Crystal; System; Method; Result
first transition state in the aqueous cleavage of the Si-O bond of SiF-O at a corner of the cage Si4O6, whose other corners bear H (a cluster model of SiO2) by OH⁻; "3 further explicit waters, etchant at 1 mol/L, associative path; at this point: Si-O forms and H transfer"; B3LYP-D4/C-PCM; "Si–O(leaving group) distance 1.641 Å; magnitude of the imaginary wavenumber 68 cm^-1; internuclear distance of the nascent Si–O bond 2.895 Å; entering group–reaction centre–leaving group angle 75 degrees"
the third transition state in the aqueous cleavage of the Si-O bond of Si(NH2)3-OSiH3 (a cluster model of silicon oxynitride) by water (helped by H3PO4); "3 further explicit waters, etchant at 1 mol/L, associative path; at this point: 2 H transfers"; B3LYP-D4/C-PCM; "Si–O(leaving group) distance 1.699 Å; magnitude of the imaginary wavenumber 442 cm^-1"